Fe2SSe (space group P4mm), two-dimensional (2D) nanosheet, 3L by DFT (PBE) (remark: doubtful) => density of states within about 0.2 eV of the Fermi energy 0.627 states/eV per atom
TiGeO4(010) (space group Cmmm), d_slab = 16.3 Å by revPBE => calculated minimum direct band gap 1.102 eV
NaInS2 (space group R-3m) by PBE0@PBE => calculated bandgap 3.51 eV; vs experiment: band gap = 2.3 eV
WMoC2(11-20) (space group P-6m2), d_slab = 8.7 Å by r2SCAN meta-GGA => ⟨dNN⟩ 2.129 Å, slab thickness d between the centres of the outermost atoms 7.111 Å, separation of the closest pair of atoms 2.031 Å
rutile ZnF2 (space group P42/mnm), Au substituting for Zn, 1 in 8 by r2SCAN meta-GGA => net magnetic moment of the simulation cell (spin only) 1 Bohr magnetons, max. atomic spin moment ms 0.669 Bohr magnetons
RhPtPb4 (space group Cmme) by DFT (PBE) => density of states within about 0.4 eV of the Fermi energy 0.527 states/eV per atom
fluorite-type CoSi2 (space group Fm-3m), (111) surface, 9.2 Å film by DFT (PBE) (remark: doubtful: it includes the strain energy of another functional's geometry) => surface formation energy 1.54 J/m^2
LiSbS2 (space group P21/m) by r2SCAN meta-GGA => hole conductivity effective mass (directional harmonic mean) 0.148 m_e
Hf2S3Se (space group Cm), sheet, 1 layer by MACE-MPA-0+D3(BJ) (machine-learned potential) => energy of cleavage 0.42 J/m^2
GaP (space group C2/m) by DFT (PBEsol) => lattice parameter a 6.632 Å, b-axis lattice constant 3.829 Å, lattice constant c 6.731 Å, density ρ 4.142 g/cm^3, ⟨dNN⟩ 2.287 Å, average distance from P to its 4 nearest neighbors 2.328 Å; vs experiment: GaP (cubic, F-43m): density = 4.138 g/cm³ (300 K)
Ge2SSe (space group P21/m), two-dimensional (2D) nanosheet, 2L by HSE06@PBE => EA 3.28 eV
TaMoN2(10-10) (space group P-3m1), d_slab = 9.9 Å by DFT (PBE) => density of states within about 0.2 eV of the Fermi energy 0.409 states/eV per atom